Calculated properties

## Sc5Fe (110) [C2/m], slab thickness = 12.2 Å
HSE06 results
electronic DOS in a window of about ±0.2 eV centered on the Fermi energy: 0.877 states/eV per atom

## MoAgCl6 [R-3], substitutional niobium impurity at the molybdenum site, substitution level 1/4
HSE06 results
total spin moment m_s of the cell: 3 μB
maximum local spin moment: 0.879 μB

## La4RhPd (101) [P4/mcc], slab thickness = 7.1 Å
WC results
electronic DOS in a window of about ±0.2 eV centered on the Fermi energy: 1.290 states/eV per atom

## MnRu7Si4 [Cc], two widely spaced dopants
PET-OMat-S (machine-learned potential) results
pair interaction energy E_int (negative values indicate attraction): -0.020 eV

## U2CrN3 [Immm]
LDA results
theoretical band gap: 0.00 eV

## Ag4Al3 (100) [Immm], slab thickness = 6.1 Å
PBEsol results
work function Φ: 4.23 eV

## Ca6S5 [C2/m], Sb substituting for S (site 3 of 3), 1 in 15
vdW-DF-cx results
total spin moment m_s of the cell: 1 μB
maximum local spin moment: 0.050 μB

## Zr4GaGe7 [C2], substitutional lead impurity at the gallium site, substitution level 1/4
PBEsol results
electronic DOS in a window of about ±0.4 eV centered on the Fermi energy: 0.239 states/eV per atom

## CdCrF6 [R-3], neutral Cd-on-Cr antisite, 32-atom cell, from the pure elements
r2SCAN+rVV10 results
E_form: 7.09 eV

## Co2IrCu3Al3 [Fmm2]
HSE06 results
electronic DOS in a window of about ±0.4 eV centered on the Fermi energy: 0.271 states/eV per atom

## V6GeSb [Pm-3], Zn substituting for Ge, 1 in 4
AM05 results
electronic DOS in a window of about ±0.4 eV centered on the Fermi energy: 1.236 states/eV per atom

## CdSn2S3 [Imm2], 2D sheet, thickness 1 layer
rVV10 results
cleaving energy: 0.52 J/m²

## ordered Hf0.25Zr0.25Ti0.5Se2 [C2/m], 2D sheet, thickness 1 layer
r2SCAN+rVV10 results
CBM depth below vacuum: 5.42 eV

## Pb2HfRuO6 (100) [I4/m], slab thickness = 5.6 Å
PBEsol results
maximum local spin moment: 0.000 μB

## sylvite (potassium chloride), substitutional oxygen impurity at the chlorine site, 25% O substitution
r2SCAN results
remark: doubtful
maximum local spin moment: 0.805 μB

## AuO [C2/c], neutral O vacancy, 32-atom cell, O-rich
PBEsol results
E_form: 1.66 eV

## MgLaIr2Ge2 [P-3m1], (10-10) surface, 11.2 Å film
HSE06 results
remark: doubtful: it includes the strain energy of another functional's geometry
surface energy: 1.63 J/m²

## stibnite Sb2S3 [Pnma], Zn substituting for Sb (5-fold site), 1 in 16
HSE06+D3(BJ) results
theoretical widest DOS gap near the Fermi level E_F: 1.655 eV
theoretical highest occupied to lowest unoccupied eigenvalue gap: 0.000 eV
measured: undoped Sb2S3 (Pnma): band gap = 1.78 eV (direct)

## ordered Ba0.5Sr1.5Ir4CuSb3 [Fmm2]
PBEsol results
electronic DOS in a window of about ±0.4 eV centered on the Fermi energy: 0.521 states/eV per atom
ΔE_mix vs. P-4m2 Sr2Ir4CuSb3 and P-4m2 Ba2Ir4CuSb3: 0.541 meV atom⁻¹

## PbCdSe2 [P63mc], (10-10) surface, 7.3 Å film
PBEsol results
surface energy: 0.16 J/m²

## full-Heusler Sr2AuBi (110), slab thickness = 5.6 Å
HSE06 results
theoretical lowest direct band-gap energy E_dir: 0.951 eV

## CaPt2In (10-10) [P6_3/mmc], slab thickness = 3.9 Å
HSE06 results
remark: doubtful
electronic DOS in a window of about ±0.2 eV centered on the Fermi energy: 0.503 states/eV per atom

## Au14ZnIn [P4/mmm], neutral interstitial boron atom, simulation box of 32 atoms
r2SCAN+SOC results
electronic DOS in a window of about ±0.4 eV centered on the Fermi energy: 0.294 states/eV per atom

## CaFe6Ge6 [P6/mmm], substitutional molybdenum impurity at the iron site, substitution level 1/18
PBEsol results
remark: doubtful
substitution energy E_sub: 0.62 eV

## ZrTiMoPd [F-43m], (110) surface, 4.5 Å film
HSE06 results
work function Φ: 3.97 eV

## Sr4TaTi3O12 [Im-3m], neutral interstitial boron atom, simulation box of 40 atoms
GAM results
electronic DOS in a window of about ±0.4 eV centered on the Fermi energy: 0.249 states/eV per atom

## Co2NiTe6 [P-31m], 2D sheet, thickness 1 layer
HISS+SOC results
remark: doubtful: the k-mesh, or the interpolation on it, may be too coarse
electronic DOS in a window of about ±0.2 eV centered on the Fermi energy: 0.271 states/eV per atom

## lithium lutetium fluoride (LiLuF4) [I4_1/a]
LDA results
CBM effective mass: 0.55 mₑ

## MnCu2Ga [P4/mmm], substitutional indium impurity at the gallium site, substitution level 1/8
r2SCAN+rVV10 results
electronic DOS in a window of about ±0.4 eV centered on the Fermi energy: 0.374 states/eV per atom
spin polarisation in the vicinity of the Fermi level: -0.08 %
total spin moment m_s of the cell: 0.103 μB
maximum local spin moment: 3.661 μB

## RhAl3S6 [R-3]
r2SCAN+D3(BJ)-ATM results
directionally averaged hole effective mass (harmonic mean): 2.328 mₑ

## ordered Cd0.8Zn0.2S (010) [Imm2], slab thickness = 10.2 Å
Stillinger-Weber (force field) results
surface energy: 0.94 J/m²

## FeCo3 (100) [I4/mmm], slab thickness = 5.2 Å
r2SCAN results
magnetization M: 2.17 Bohr magnetons per atom